HSE06 on r²SCAN geometries gives an O atom (bonded to 2 Ga and 1 Zn; 3.66 Å from the defect) at interstitial H (charge +1; as a hydroxyl; nearest metals Zn at 2.5 Å, In at 2.6 Å, In at 2.6 Å, In at 2.7 Å and Ga at 2.9 Å) in low-density amorphous structure of InGaZnO$_4$ at 5.53 grams per cubic centimetre (remark: such values missed their lab check; a learned potential made the glass) a quadrupole coupling C_Q of ¹⁷O of 5.81 MHz.